First-principles data

| crystal | space group | case | experimental value | functional | remark | result |
|---|---|---|---|---|---|---|
| NbV3O8 | P2/m | - | - | DFT-PBEsol | - | shortest distance from O to its first shell of neighbours 1.828 Å; longest distance from O to its first shell of neighbours 2.087 Å |
| c-hafnium oxide | - | - | a = 5.11 Å (cubic), density = 10.3 g/cm³ (fluorite, high-temperature phase) | DFT-PBE | - | lattice constant a 5.072 Å; density 10.71 g/cm³; mean distance to the nearest neighbour 2.196 Å; shortest distance from Hf to its first shell of neighbours 2.196 Å; longest distance from Hf to its first shell of neighbours 2.196 Å |
| rhombohedral BrF6Li | No. 148 | - | - | DFT-PBE | - | calculated band gap 3.79 eV |
| Pt2SnTe6 | - | 2D slab | - | DFT-PBEsol | - | ionization potential 4.68 eV |
| bismuth sulfide | - | 2D slab | - | DFT-PBEsol | - | electron affinity 4.46 eV |
| monoclinic Hf2S6Ti | No. 12 | (001) biaxial strain, ε = +2% | - | r2SCAN+D3(BJ) | - | lattice constant a 18.82 Å; lattice constant b 3.627 Å; lattice constant c 5.750 Å; density 5.053 g/cm³; mean distance to the nearest neighbour 2.489 Å; shortest distance from Hf to its first shell of neighbours 2.524 Å |
| rock-salt cerium monoxide | - | - | - | DFT (r2SCAN) | - | bulk modulus 159 GPa |
| Ta5W3C8 | R-3m | - | - | MACE-MPA-0 (machine-learned potential) | without LO-TO splitting | highest zone-center phonon 608 cm-1 |